Calculated properties

According to PBEsol, YbPt₃ (Pm-3m) has a bulk modulus B of 193 GPa. According to PET-OMAD-S (machine-learned potential), Y2Pt10Al3Ga (Amm2) has a bulk modulus B of 182 GPa.